rSCAN run on cubic CTe2 (No. 205) finished: computed bandgap = 1.37 eV
DFT-HSE06 run on SnAl2GeP4 (Amm2), Amm2 order with 100% unlike pairs finished: computed bandgap = 0.00 eV
GW (G0W0@HSE06) run on triclinic Si4AsN3O2 (No. 1), P1 order with 54% unlike pairs finished: computed bandgap = 5.32 eV
LAK run on cubic Ba2PtNiS6 (No. 225), at 3 GPa finished: computed bandgap = 0.00 eV
DD-RSH-CAM run on monoclinic C12H28NiP2Se4 (No. 14), at 3 GPa finished: computed bandgap = 5.34 eV
DFT-r2SCAN run on tetragonal LaMoO4 (No. 141) finished: computed bandgap = 0.00 eV
PBE0-1/3 run on monoclinic Cd3S2Te (No. 8), +4.5% biaxial strain in the (001) plane finished: computed bandgap = 2.55 eV
QSGW run on orthorhombic Cl (No. 64), +2.25% uniaxial strain along [100], other dimensions held (remark: doubtful: the step to a band edge, which was taken from another method's bands, may not hold here) finished: computed bandgap = 7.49 eV
DFT-HSE06 run on orthorhombic HfV2C2 (No. 71) finished: computed bandgap = 0.00 eV
B3LYP run on monoclinic ordered SnSe0.5Te0.5 (No. 8) finished: computed bandgap = 1.20 eV
HSE06+D3(BJ) run on tetragonal VNbO5 (No. 129), -0.75% uniaxial strain along [100] finished: computed bandgap = 2.81 eV
DFT-HSE06 run on hexagonal BaSn3O4 (No. 190) finished: computed bandgap = 2.56 eV
r2SCAN+SOC run on rhombohedral Zr2Co3Ni (No. 166) finished: computed bandgap = 0.00 eV
HSE06+D3 run on monoclinic In3Al3Se2Te4 (No. 8), +1% biaxial strain in the (001) plane finished: computed bandgap = 1.90 eV
DFT-r2SCAN run on tetragonal Ba2Ga3Al4Ge (No. 115), +4.5% biaxial strain in the (001) plane finished: computed bandgap = 0.00 eV
WC run on cubic Cu3Mg (No. 221) finished: computed bandgap = 0.00 eV
DFT-HSE06 run on tetragonal CrPb4S2Te3 (No. 107) finished: computed bandgap = 0.00 eV
DFT-HSE06 run on tetragonal Ti2NiZn5 (No. 139), +1% biaxial strain in the (110) plane finished: computed bandgap = 0.00 eV
DFT-HSE06 run on rhombohedral ordered Cd0.4Zn0.6Se0.6Te0.4 (No. 160), at 1 GPa finished: computed bandgap = 0.85 eV
DFT-PBEsol run on tetragonal Hf4MoN4 (No. 87) finished: computed bandgap = 0.00 eV
DFT-HSE06 run on orthorhombic CdSnSSe (No. 25), on the lattice of PbSnSSe finished: computed bandgap = 0.00 eV
BLYP run on trigonal RuNi3Pt2 (No. 156), on the lattice of RuNi3Cu2 finished: computed bandgap = 0.00 eV
WC run on trigonal W3CrMn8 (No. 156) finished: computed bandgap = 0.00 eV
OFR2 run on Mn5Fe2Pt3 (P4/mmm) finished: computed bandgap = 0.00 eV
r2SCAN0 run on monoclinic C26H16Se2 (No. 14) finished: computed bandgap = 3.62 eV
HISS run on tetragonal MoPt2Cd (No. 123) finished: computed bandgap = 0.00 eV
DFT-HSE06 run on Ga3BP4 (I-42m), Fmm2 order finished: computed bandgap = 1.91 eV
DFT-HSE06 run on tetragonal ordered HfCuGe0.5Si0.5As (No. 115) finished: computed bandgap = 0.00 eV
DFT-HSE06 run on orthorhombic Zr2Te (No. 63), +3% biaxial strain in the (010) plane finished: computed bandgap = 0.00 eV
r2SCAN+SOC run on orthorhombic LaCoIr (No. 74), at 20 GPa finished: computed bandgap = 0.00 eV
DFT (LDA) run on cubic CS2 (No. 205), +0.8% biaxial strain in the (001) plane finished: computed bandgap = 3.30 eV
MS1 run on rhombohedral AuSbO2 (No. 166), -1% biaxial strain in the (0001) plane (remark: doubtful: the gap is so narrow that the bands may be crossed or inverted) finished: computed bandgap = 0.04 eV